DFT results

Q: What does DFT-r2SCAN give for RhZrScSi2 (C2/m)?
A: The width of the hyperbolic range of photon energy is 0.00 eV, the chroma C* is 3, the lightness L* is 75, the redness a* is 2, the yellowness b* is 3 and the least plasma energy over polarisations is 2.19 eV.

Q: What does DFT-r2SCAN give for a (010)-oriented In2SrSe4 surface (Fddd)?
A: The surface energy is 0.40 J/m2.

Task: estimate the PBEsol+DMFT at 600 K with no U on the anions, paramagnetic, at long wavelengths result for Fe2TiO5 (Cmcm).
Answer: long-wave refractive index by DMFT 2.13
When it is measured, the refractive index is 2.39 (pseudobrookite, at 589 nm).

Task: estimate the DFT-r2SCAN result for a (30-1)-oriented Rh2Th5 surface (C2/c).
Answer: work function 3.14 eV

Task: estimate the DFT-r2SCAN result for Sc6Se5S (C2/m).
Answer: net moment 0.00 μB/atom

Task: estimate the DFT-r2SCAN result for Zn2HgTe3 (Cc).
Answer: lattice thermal conductivity in its best direction at 300 K by the Boltzmann equation in r2SCAN 1.89 W/(m K) and rise in the lattice thermal conductivity in r2SCAN at 300 K with one isotope of each element 0.8 %

Q: What does DFT-r2SCAN give for ZrNiIr (P63/mmc)?
A: The root-mean-square Fermi velocity is 4.61 10⁵ m/s, the plasma frequency along a is 4.15 eV, the plasma frequency along b is 4.15 eV and the plasma frequency along c is 4.90 eV.

Q: What does DFT-r2SCAN give for stannite-type SnHgCu2Se4?
A: The net moment is 0.00 μB/atom.

Task: estimate the DFT-r2SCAN result for a (111)-oriented Ga3Mn2 surface (P4132).
Answer: surface energy 1.06 J/m2

Task: estimate the DFT-r2SCAN result for NiCo2Ge2 (Pmma).
Answer: largest atomic moment 0.59 μB, magnetisation 0.14 T, size of the spin polarisation at Fermi level 6 % and lead of parallel spins over the best other order 7 meV per magnetic atom

Task: estimate the DFT-r2SCAN result for AlRh3Sm3 (Cmcm).
Answer: shear modulus 25 GPa and Young's modulus 70 GPa

Task: estimate the DFT-r2SCAN result for NbCu2KS4 (Ama2).
Answer: volume 23.7 Å³/atom

Q: What does phonons at Γ and the response to a field (r2SCAN) give for stannite Cu2ZnGeS4 (I-42m)?
A: The static permittivity, as AMSET was given it is 10.4 and the polar phonon's effective energy is 36 meV.

Q: What does r2SCAN0 give for barium yttrium oxide (Pnma)?
A: The electronic permittivity is 3.65, the lowest optical vibration at Γ is 58 cm⁻¹ and the highest vibration at Γ, with the longitudinal shift is 603 cm⁻¹.

Task: estimate the Boltzmann equation in r2SCAN+rVV10, with Mg's mass set to 96 result for MoMgN2 (P63/mmc) (temperature: 300, grain: 20, mass of: Mg, mass: 96.0).
Answer: share of the lattice thermal conductivity that is tunnelling between modes at 300 K by the Boltzmann equation in r2SCAN, with one element's mass changed 0.33 %, share of the heat-carrying phonons' scattering that is by four-phonon collisions at 300 K by the Boltzmann equation in r2SCAN, with one element's mass changed 5.2 %, free path beyond which half of the heat is carried at 300 K by the Boltzmann equation in r2SCAN, with one element's mass changed 59.2 nm, lattice thermal conductivity along a at 300 K by the Boltzmann equation in r2SCAN, with one element's mass changed 51.15 W/(m K), lattice thermal conductivity along b at 300 K by the Boltzmann equation in r2SCAN, with one element's mass changed 51.15 W/(m K) and lattice thermal conductivity along c at 300 K by the Boltzmann equation in r2SCAN, with one element's mass changed 30.04 W/(m K)

Q: What does the Bethe-Salpeter equation for an X-ray absorption spectrum (on r2SCAN's bands) give for CdNH2I (Pmma)?
A: The cross-section at the first peak of the N K edge by the Bethe-Salpeter equation is 2.57 Mb.